Simulation summary

We ran HSE06+D3(BJ) on substitutional S on the O site near the interface of amorphous Al<sub>2</sub>O<sub>3</sub> on monolayer MoS<sub>2</sub> (within a-Al<sub>2</sub>O<sub>3</sub>, 1.4 Å beyond interface 1, first shell of 3 Al) (remark: one site in one model; shallow levels aren't counted) and found that its stable charge across the gap of monolayer MoS2 is 0.00 e.